First-principles data

## Ag2O3 (space group Fdd2), Se substituting for Ag, 25% Se
HSE06 results
calculated energy of the lowest unoccupied state relative to the highest occupied state: 0.000 eV

## TiGa6 (space group P6_3/mmc, #194), neutral Ti-on-Ga antisite defect (site 1 of 2), 28-atom cell
WC results
remark: doubtful: the average over energy may be far from the value at the Fermi level itself, and can even change the other way
density of states within about 0.4 eV of the Fermi energy: 0.432 states/eV per atom

## Ta8Rh (space group I4/mmm), (110) surface, 13.6 Å film
HSEsol results
work function: 5.00 eV

## (100) KLiZnTe2 surface (space group C2/m, #12), 18.0 Å film
HSE12 results
calculated band gap: 2.67 eV

## Nb2CN (space group Imm2, #44)
SevenNet-0 (machine-learned potential) results
volume: 11.5 Å³/atom

## TiSi2 (titanium disilicide) (space group P3_212, #153), Zn at the Si position, 1 in 18
r²SCAN results
a-axis length: 4.720 Å
c-axis length: 6.584 Å
average distance from the impurity site to the 10 nearest atoms: 2.686 Å
volume change per atom: 0.982 %

## TiTaRu6 (space group P4/mmm), Ni substituting for Ru (next to 8 Ru and 4 Ti), 1 in 24
HSE06 results
density of states within about 0.4 eV of the Fermi energy: 0.747 states/eV per atom

## Li2NiO3 (space group C2/m), (010) surface, 8.4 Å film
r²SCAN results
remark: doubtful: it includes the strain energy of another functional's geometry
E_surf: 2.49 J/m^2

## (100) Ni3Cu surface (space group Imm2, #44), 6.1 Å film
EAM (force field) results
E_surf: 3.13 J/m^2

## UReB4 (space group Cmmm, #65)
N12 results
density of states within about 0.4 eV of the Fermi energy: 0.774 states/eV per atom

## IrB (iridium monoboride) (space group P6_3/mmc, #194), neutral Ir-site vacancy, 32-atom cell
r²SCAN results
density of states within about 0.4 eV of the Fermi energy: 0.191 states/eV per atom

## TaW3S8 (space group Imm2), As substituting for S (site 4 of 4), 1 in 16
HSE06+D3(BJ) results
remark: doubtful: it includes the strain energy of another functional's geometry
substitution energy: 2.47 eV

## Hf2ZrTiO8 (space group P-42m, #111), vanadium at the Ti position, 1 in 4
r²SCAN results
remark: doubtful
calculated max. energy gap near E_F: 1.860 eV

## CaAuAgIn (space group F-43m), (110) surface, 4.9 Å film
optB88-vdW results
remark: doubtful: it includes the strain energy of another functional's geometry
E_surf: 0.80 J/m^2

## MoRu2 (space group P63/mmc)
PBEsol results
density of states within about 0.2 eV of the Fermi energy: 0.933 states/eV per atom

## (11-20) TaCrAlC surface (space group P-6m2, #187), 6.0 Å film
HSE12s results
net magnetic moment μ: 0.70 μB/atom